| compound | symmetry | case | functional | remark | result |
|---|---|---|---|---|---|
| SiC | P63mc, no. 186 | recoil event initiated on the carbon sublattice, 4H stacking, struck atom on one of the non-equivalent sites with 4 Si first neighbours, 0 K cell of 192 atoms, knock-on direction [-0.03 -0.97 1 0.8], tilted 57° from the vector to a bonded neighbour, Si atom 4.1 Å ahead along the recoil line and 1.6 Å off it, individual trajectory with 22.6 eV initial kinetic energy | RPBE on r2SCAN geometries | not checked against measurements | stored energy of the relaxed damage 10.94 eV |
| OH-terminated amorphous Al2O3 (7.2 OH nm⁻²) | - | MoCl5 adsorbed on a full inhibitor layer of acetylacetone (enol) (bound by Hacac + OH* → C5H7O2* + H2O; 3.6 per nm²), less one molecule per cell,, 1.11 nm² surface unit cell, gas-phase pressure of 10 Pa | transition-state theory on r2SCAN+rVV10 | not checked against measurements; a better pose may have been missed; one patch of a glass that a learned potential made; the adsorbed precursor has a lower state, perhaps behind a barrier; the slab has a lower form; with estimated vibrations | log10 θeq of the intact molecule at 400 °C, neglecting reactions -7.9 |
| h-RuZrP | - | geometry optimized at the r²SCAN level | HSE06 + Boltzmann transport with a constant relaxation time | the same calculation in r2SCAN missed its lab check on Hall coefficients for a constant mean free path; a component's sign depends on the scattering that is assumed; so anisotropic that a polycrystal's value can lie far from the mean | normal Hall coefficient at 295 K (low field along a, negative for n-type conduction) 2.00 ×10⁻¹⁰ m³/C; ordinary Hall resistivity per unit field ρH/B at 295 K for weak B along c (negative for electron-like conduction) 14.4 ×10⁻¹⁰ m³/C; ordinary Hall effect (OHE) coefficient averaged over orientations at 295 K (weak field, negative for electrons) 6.15 ×10⁻¹⁰ m³/C |
| the gas-phase dissociative electron attachment e⁻ + RhCl(NH2) → RhCl⁻ + NH2 | - | - | PBE0-D3(BJ)//ωB97X-D3(BJ) | not checked against measurements; a ground state's spin is unsure | 0 K thermochemical threshold energy 0.93 eV |
| O vacancy in the vicinity of the a-InGaZnO4/a-SiO2 interface | - | site in the amorphous SiO2 film, 0.1 Å off interface 2, bonds to 2 indium and 1 silicon | TASK | one site in one model; a nearby site is lower; a lower state of another sort isn't counted; the same calculation in HSE06 missed its lab check | effective Hubbard correlation energy U of the defect at charge +1 -1.61 eV |
| zincblende GaP | - | H_i–N_P pair, minimum-energy configuration at every charge state | HSE06 | not checked against measurements | (+1/0) charge transition level above the VBM at -1.5% hydrostatic volume change 1.328 eV; (+1/0) charge transition level above the VBM at +1.5% hydrostatic volume change 1.357 eV; charge transition level ε(+1/0) relative to the VBM at -2% biaxial strain in the (001) plane, most favorable defect orientation 1.241 eV; charge transition level ε(+1/0) relative to the VBM at +2% biaxial strain in the (001) plane, most favorable defect orientation 1.231 eV; CTL (+1/0) from the valence band edge at -1% strain, [110] uniaxial loading, most favourable orientation 1.266 eV; CTL (+1/0) from the valence band edge at +1% strain, [110] uniaxial loading, most favourable orientation 1.305 eV |
| a stack of pseudomorphic In0.5Ga0.5P on GaAs(001) | - | interface 2 | r2SCAN | the alloy is an ordered stand-in; not checked against measurements | conduction band offset (CBM of In0.5Ga0.5P less that of GaAs) 0.20 eV |
| amorphous In-Zn oxide (In:Zn = 1:3) | - | Zn atom (bonded to 4 O; 3.27 Å from the defect) at interstitial H (charge -1; as a hydroxyl; nearest metals In at 2.4 Å, Zn at 2.5 Å, Zn at 2.6 Å, Zn at 2.8 Å and Zn at 2.9 Å) | r2SCAN | not checked against measurements; a learned potential made the glass; it may ionize in a larger cell; metals trap two of the electrons, and in HSE06 such forms are almost never as stable as charge +1; includes a lasting rearrangement of the glass; without the cell's charged background, about 0.2 eV higher per unit of positive charge; with the core hole its sign may differ | Zn 1s binding energy shift in the initial-state approximation, relative to the Zn mean in the pristine film -0.13 eV; initial-state chemical shift of the Zn 1s XPS binding energy from the same atom's defect-free value -0.02 eV |
| NH2/H-terminated AlN(10-10) (one NH2 on each surface Al, one H on each surface N) | - | band of the symmetric C-H stretch of CH3 bonded to Si (3 modes per cell) at the reacting site after the step N-H* + SiMe3(NMe2) → N-SiMe3* + HNMe2, lateral cell size 0.9 nm² | r2SCAN+rVV10 | the product may have lower forms | intensity-weighted centroid of the harmonic frequencies 3001 1/cm; Morse-estimated fundamental ν01 2872 1/cm; harmonic band position after H → D exchange 2156 1/cm |
| MoO(OH)I2(ads) → MoO2I2(ads) + H(ads) on the Mo(110) surface | - | - | optB88-vdW//rev-vdW-DF2 | the same calculation in rev-vdW-DF2 missed its lab check | ETS − EIS, with the adsorbed reactant as initial state 0.64 eV |
| WSi2 | I4/mmm, no. 139 | freestanding 1.06-nm-diameter nanowire oriented along the [100] direction, 21-atom W7Si14 repeat unit, axial transport at 300 K | r2SCAN | not checked against measurements; magnetic here, unlike the bulk, perhaps spuriously; functionals differ widely on its moments; its moments gain little, and may vanish with more k-points | ballistic conductance at -0.2 eV relative to the Fermi level 6.60 G₀; ballistic conductance at -0.1 eV relative to the Fermi level 4.22 G₀; ballistic conductance at +0.1 eV relative to the Fermi level 5.21 G₀; ballistic conductance at +0.2 eV relative to the Fermi level 6.65 G₀ |
| AB-type thermal ALD of Rh on Rh(111) (A = Rh(C2H4)2Cp, B = O3) | - | doses: 10 Pa for 2 s then 100 Pa for 10 s, with 5 s purges | a mean-field microkinetic model on r2SCAN+rVV10//rev-vdW-DF2 (worse than guessing on published processes) | this model missed its lab check; depends on steps whose barriers are unknown; the model has no sink for the precursor's carbon, so any that stays limits growth; the slab's lower magnetic state isn't used; self-limited growth, with solid RhO2 favoured | net Rh loading per cycle at T = 100 °C 0.18 atoms/nm² |
| gas-phase fragmentation of SF3⁺ to F⁺ and neutral SF2 | - | - | ωB97M-V//ωB97X-D3(BJ) | not checked against measurements | E_diss at 0 K 11.62 eV |
| HfO2/SiO2 gate stack on Si(001) | - | Si atom (bonded to 2 O at 1.64 to 1.66 Å and 2 Si at 2.30 to 2.33 Å; bonded to the added O; 0.7 Å into the Si from the Si/SiO2 interface at the channel's upper face) at a Si dangling bond (backed by two Si and one O) with added OH (charge 0; 0.2 Å into the amorphous SiO2 from the Si/SiO2 interface at the channel's upper face) in a stack | r2SCAN ΔSCF on HSE06 geometries | atoms' shifts narrowly missed their lab check; one small model of the interface; the frozen core made Si's shifts 12% too large in test molecules | EB(Si 2p, with defect) − EB(Si 2p, same atom without defect) 0.51 eV |
| hafnon (HfSiO4) | - | point defect Ru_i | r2SCAN | the spin is unsure; a lower state may be missing | unpaired-spin count for q = -4 0.0; local magnetic moment on the Ru atom in charge state +4, within its PAW sphere 1.45 Bohr magnetons; local magnetic moment on the Ru atom in charge state +3, within its PAW sphere 0.80 Bohr magnetons; local magnetic moment on the Ru atom in charge state +1, within its PAW sphere 0.80 Bohr magnetons |
| gaseous WOCl3 | - | name: trichlorooxotungsten | ωB97X-D3(BJ) | - | lowest Hirshfeld spin population (Nα − Nβ) on one Cl atom 0.04; most positive spin population of an individual chlorine atom from Hirshfeld analysis 0.11 |